Computed values

With r²SCAN, we obtain for Ga substituting for W in a sheet of WSeTe (25% Ga) a vertical height h between the lowest and highest atoms of 3.570 Å, a doped-site bond distance d_avg, averaged over the 8 nearest neighbours of 2.911 Å and a change in the in-plane area per atom of 8.351 %.
With optB86b-vdW, we obtain for HfZrMoGe2 (Cmmm) (remark: doubtful: it includes the strain energy of another functional's geometry) a ΔH_mix relative to Hf2MoGe2 (P4/mbm) and Zr2MoGe2 (P4/mbm) of -0.343 meV/atom.